a mean-field microkinetic model on rev-vdW-DF2 (worse than guessing on published processes) run on three-pulse thermal ALD process for CoSi2 with CoH(PF3)4 first, Si2Cl6 second and H2 third on Si-terminated CoSi2(111), doses: 10 Pa for 2 s then 100 Pa for 10 s then 100 Pa for 10 s, with 5 s purges (remark: this model missed its lab check; growth from the precursor alone may be false; no growth of CoSi2; that may be false, as this functional puts deposition too far uphill) finished: net Co deposition per ALD cycle at 400 °C = 0.065 atoms/nm², net Si deposition per ALD cycle at 400 °C = 0.066 atoms/nm²